Within r²SCAN+rVV10, an O atom (in C5H12CuNO; bonded to C and Cu; accepting an H bond from O) of the adsorbed product of the step O-H* + Cu(dmap)2 → O-Cu(dmap)* + Hdmap (dmap = 1-dimethylamino-2-propoxo) on hydroxylated α-cristobalite SiO₂(101) (single silanols, 4.9 OH/nm²) (adsorption density 0.61 nm⁻²) (remark: the product may have lower forms) is found to have an interatomic distance between bonded O and C atoms of 1.41 angstrom, an interatomic distance between bonded O and Cu atoms of 1.87 angstrom, a d(H···A) of the H-bond accepted from O of 1.57 angstrom and a height along the surface normal, measured from the adsorbate-free slab's topmost heavy atom of 1.4 angstrom.